Computed values

## shorted FeCAP made of (001)-oriented Pca21 ZrO₂ and W(110) electrodes, 8 cation planes thick, bcc W strained to fit the film, abrupt single-domain model, polarization counted from cubic fluorite, with 1/2 H added for each outermost cation at its top interface, polarized away from the top interface, at the interface that the polarization points away from
r²SCAN+rVV10 results
remark: not checked against measurements
density of atomic contacts across the interface between film-side Zr and electrode-side W: 28.8 per nm²
smallest interatomic separation between film-side Zr and electrode-side W: 2.99 angstrom
mean separation of film Zr and electrode W atoms in contact across the interface: 3.49 angstrom